crystal; space group; case; method; remark; result
Ni2Al3; No. 164; vacancy-mediated Sb diffusion, occupying the Al lattice site, associated with a missing Al atom; r²SCAN; "not checked against measurements; the host rearranges differently round the pair and the lone vacancy; in the lowest pair an atom of Ni has filled the Al vacancy and left its own site empty"; impurity–vacancy binding energy (positive if attractive) 0.75 eV
In-Zn-O in the amorphous phase (In:Zn at. ratio 1:2); -; "O atom (bonded to 4 Zn; 3.40 Å from the defect) at an O vacancy holding one H (charge +1; as H on metal; the missing O was bonded to 2 In and 2 Zn; nearest metals Zn at 1.9 Å, In at 2.1 Å, In at 2.2 Å, Zn at 2.7 Å and Zn at 3.4 Å)"; LAK on r2SCAN geometries; "such values missed their lab check; a learned potential made the glass; includes a lasting rearrangement of the glass"; C_Q(¹⁷O) -3.19 MHz
InGaZnO4:Re (R3m, 11.1% substitution on the Zn site, [Re] = 1.4×10²¹ cm⁻³); -; structure with Ga and Zn occupying different layers, periodically repeated neutral dopant, undoped r2SCAN lattice parameters, site symmetry 1, scalar-relativistic; r²SCAN; "the same calculation in HSE06 missed its lab check; another form is close in energy, and other methods may prefer it"; "c-axis optical effective mass of the undoped host at the same electron density in the rigid-band approximation 0.519 m_e; conductivity effective mass perpendicular to c (pristine host, rigid-band model, same electron density) 0.444 m_e"
TiN; Fm-3m; Ni migration by the vacancy mechanism, on Ti's site, paired with a vacancy of Ti; PBEsol on r2SCAN geometries; "not checked against measurements; activation energies built on it missed their lab check"; peak energy of the highest impurity–vacancy exchange step, measured from the most strongly bound impurity–vacancy pair 0.15 eV
sapphire (alumina); -; As dopant on an Al site (As_Al), total magnetic moment 0 μB for q = -2 and 1 μB for q = -3; DD-r2SCAN; "one charge is never the lowest (negative U); the carrier changes its orbital on the way; from an extrapolated curve; such barriers missed their lab check, and real ones can be far lower"; height of the crossing point above the initial-state minimum in the configuration coordinate diagram, electron capture at q = -2 0.07 eV
Ga-Zn-O in the amorphous phase (Ga:Zn at. ratio 2:1); -; "O atom (bonded to 2 Ga and 1 Zn; 3.20 Å from the defect) at an O vacancy (charge 0; the missing O was bonded to 3 Ga; nearest metals Ga at 1.4 Å, Ga at 2.2 Å, Ga at 2.8 Å, Zn at 3.3 Å and Ga at 3.3 Å)"; LAK on r2SCAN geometries; "such values missed their lab check; a learned potential made the glass; the sign means little, as η is near 1"; C_Q(¹⁷O) 5.09 MHz
glassy CaMgSi2O6; -; one He atom; rev-vdW-DF2 on r2SCAN+rVV10 geometries; "not checked against measurements; a learned potential made the glass; in some cells what the saddle joins is unconfirmed, or the barrier is only a lower bound for its path"; "median activation energy of permeability for 5 model cells (peak of the lowest-barrier path across the glass, gas-phase reference) 0.88 eV; median diffusion barrier over 5 cells (highest point on the lowest-barrier path through the glass, relative to the lowest-energy site) 0.85 eV"
adsorbate-free Co(0001); -; "C atom (bonded to 2 H, C and Ga; C-C 1.53 Å, C-Ga 2.05 Å; one of 2 alike) of intact adsorbed GaEt3, 1.19 nm⁻² coverage"; r2SCAN ΔSCF on r2SCAN+rVV10 geometries; "its lab check passed, but had no case like this; at best metastable, as a reacted form is lower"; binding energy of the C 1s photoemission line (zero at the Fermi level, calibrated using one measured line) 283.13 eV